gallium phosphide, Ge substitutional on Ga by hybrid DFT (HSE06) → closest germanium–phosphorus distance, charge state -1 2.42 Å, Ge off-site displacement, q = -1 0.53 Å
c-boron phosphide, Ge substitutional on B by DFT (r2SCAN) → closest germanium–phosphorus distance, charge state +1 2.19 Å, Ge off-site displacement, q = +1 0.03 Å